[r2SCAN+rVV10] MoF6 on Mo(110) precovered with 0.5 ML O in threefold hollow sites, (2×1) cell, associative (non-dissociative) adsorption at 0.89 nm⁻² (remark: partly dissociated, with a bond stretched by over 18%; at best metastable, as a reacted form is lower in r2SCAN+rVV10; a bond of the surface opens): E_def,surf = 0.61 eV, E(adsorbate in adsorbed geometry) − E(relaxed free adsorbate) = 3.01 eV, interaction energy between the deformed adsorbate and the deformed surface = -5.77 eV, ΔE_c,nl on adsorption (nonlocal dispersion term) = -0.48 eV
[rev-vdW-DF2] adsorbate-free W(110) surface, ordered monolayer of the alkyne C8H6 (R-C≡CH → RCC* + ½ H2, R = phenyl), 4.72 molecules/nm², 2 per cell (remark: this kind of calculation missed its lab check; such changes were mostly too negative): work function shift relative to the uncoated surface = -1.06 eV
[a collision-limit estimate on PBE0-D3(BJ)] the gas-phase reaction InHCl2 → InHCl + Cl (remark: not checked against measurements): common logarithm of an upper bound on the high-pressure-limit rate constant in s⁻¹ at 200 °C = -24.9, common logarithm of an upper bound on the high-pressure-limit rate constant in s⁻¹ at 300 °C = -17.6, common logarithm of an upper bound on the high-pressure-limit rate constant in s⁻¹ at 400 °C = -12.5
[PBE0-D3(BJ)//ωB97X-D3(BJ)] gas-phase ion-pair formation e⁻ + Ni(CO)3(NMe3) → Ni(CO)3⁻ + NMe3⁺ + e⁻ (remark: not checked against measurements): thermochemical threshold at 0 K = 7.07 eV
[harmonic transition-state theory on optB88-vdW//rev-vdW-DF2] HN(CH3)2(ads) → N(CH3)2(ads) + H(ads) on Si-terminated C54-phase TiSi2(111) (remark: the same calculation in rev-vdW-DF2 missed its lab check on barriers): decadic logarithm of the forward rate coefficient in s⁻¹ at 200 °C = 5.0, decadic logarithm of the forward rate coefficient in s⁻¹ at 300 °C = 6.3, decadic logarithm of the forward rate coefficient in s⁻¹ at 400 °C = 7.3, log10 of the reverse rate coefficient in s⁻¹ per surface site at 300 °C, for unit coverages of the reacting species = 4.3, log₁₀ of the surface reaction probability per collision from the gas phase at 300 °C = -2.3
[r2SCAN on r2SCAN+rVV10 geometries] α-cristobalite SiO2 (101) with silanol number α_OH = 4.9 nm⁻² (single silanols), Sn atom (in a molecule with no bond to the surface; bonded to 4 N) of intact adsorbed Sn(NMe2)4, coverage 0.61 × 10¹⁴ cm⁻²: atoms-in-molecules (AIM) charge on Sn in the ground state = 2.07 e, Bader charge on core-ionised Sn, counting the hole's positive charge = 2.26 e, screening electrons gained by the adsorbate with the core hole (Bader count, which overstates charge transfer) = 0.09
[harmonic transition-state theory on RPBE//rev-vdW-DF2] the reaction SiFI* → SiF* + I* on Ni-terminated δ-Ni2Si(100) (axes b < a < c) (remark: the saddle is mainly another motion than the bond's breaking): log10 of the reverse rate coefficient in s⁻¹ per surface site at 300 °C, for unit coverages of the reacting species = 6.5
[r2SCAN on rescaled PBEsol geometries] Fe [No. 229], brittle cleavage parallel to the (100) crystallographic plane, cut across the 1.39 Å interlayer gap (remark: not checked against measurements): Griffith work of fracture after relaxation in a 1×1 in-plane cell (both fracture surfaces together) = 4.76 J/m², sum of the unrelaxed surface energies of the two cleavage faces (γ_1 + γ_2) = 4.79 J/m², σ_max of the rigid traction–separation curve (estimated at the PBEsol peak position) = 32.8 GPa
[r²SCAN] amorphous Ga-Zn oxide (Ga:Zn = 2:1), O atom (bonded to 2 Ga and 1 Zn; 3.74 Å from the defect) at an O vacancy holding one H (charge +1; as H on metal; the missing O was bonded to 3 Ga; nearest metals Ga at 1.8 Å, Ga at 2.0 Å, Ga at 2.3 Å, Ga at 3.3 Å and Zn at 3.4 Å) (remark: not checked against measurements; a learned potential made the glass; without the cell's charged background, about 0.2 eV higher per unit of positive charge; with the core hole its sign may differ): initial-state contribution to the O 1s binding energy shift from the average over O atoms in the defect-free film = -0.41 eV, O 1s BE shift (initial state only, same atom, defective minus pristine) = 0.01 eV
[r²SCAN] Pt [No. 225], brittle cleavage parallel to the (100) crystallographic plane, cut across the 1.97 Å interlayer gap (remark: a lower, probably false magnetic state was set aside): areal density of broken bonds = 51.5 per nm², elastic stiffness C′_33 (x′_3 along the plane normal) = 328 GPa
[ωB97M-V/C-PCM//B3LYP-D4 with no outer waters and a literature proton hydration energy] the aqueous equilibrium [Co(OH)(H2O)5]²⁺ ⇌ [Co(OH)2(H2O)4]⁺ + H⁺ (remark: the same calculation in ωB97M-V/SMD missed its lab check): dissociation constant (pKa, 25 °C) = -5.5
[LDA on r2SCAN+rVV10 geometries] Si(Zr) substitutional point defect at the 180° domain wall with (100) wall plane in FE orthorhombic Pca2_1 ZrO2, wall without tetragonal-mode reversal or polar-layer shift, moving with O kept inside its cation tetrahedron, one q = 0 defect per 51 Å² of wall, located at (0, 0, 0) in the non-polar parent cell (remark: not checked against measurements; depends on the cell's width): DW migration barrier, defect-free, same wall area = 0.186 eV
[r²SCAN] zinc-blende BP, Al_i center: net atomic charge of Al from Bader analysis, defect charge state +3 = 2.46 e, net atomic charge of Al from Bader analysis, defect charge state +2 = 2.42 e, net atomic charge of Al from Bader analysis, defect charge state +1 = 2.39 e, net atomic charge of Al from Bader analysis, defect charge state 0 = 2.38 e
[scalar-relativistic CCSD(T)] isolated neutral Sb–Pt diatomic system, lowest unrestricted SCF solution located (remark: unlike r2SCAN's): net number of unpaired electrons at 1.2 Å = 1
[r²SCAN] polar orthorhombic (Pca21) HfO2 with Ba on 3.12% of the cation sites and compensating vacancies on 1.56% of the O sites, (001) film at 0% biaxial strain, one quasi-random Hf31BaO63 cell, uniform polarization reversal with the polar and spacer layers swapping roles (remark: not checked against measurements): barrier height for polarization switching = 48.8 meV per formula unit, reaction energy of polarization switching, E_final − E_initial, without dopant rearrangement = 27.4 meV per formula unit, P_sp (half the switching charge along c) = 47.2 μC/cm²
[ωB97X-D3(BJ)] gas-phase oxygen atom transfer reaction Pt(CH3)2 + N2O → PtO(CH3)2 + N2: entropy of reaction at 298 K and 1 bar = -3.4 J/(mol K), zero-point vibrational energy contribution to the heat of reaction = -5.5 kJ/mol